Ba4CrSe5 in #129
functional: r2SCAN+rVV10
crystal density: 5.05 g/cm³
decomposition energy (negative if stable): 24 meV atom⁻¹
atomisation energy per atom: 4.65 eV per atom
density of states at the Fermi level: 0.02 per eV per atom

K2PH2 in #44
functional: an optimally tuned hybrid (PBE-based)
calculated Eg^dir − Eg (optimally tuned hybrid): 0.00 eV
optimally tuned short-range exact-exchange fraction: 35.1 %
⟨r²⟩ − ⟨r⟩² of the Wannier function used for tuning: 3.34 Å²

AcMoO3 in #62
functional: r2SCAN+U
total magnetic moment per atom: 0.00 Bohr magnetons per atom

Li2CrO3 in Fddd
functional: HSE
calculated minimum direct band gap: 2.64 eV
crystal density: 3.81 g/cm³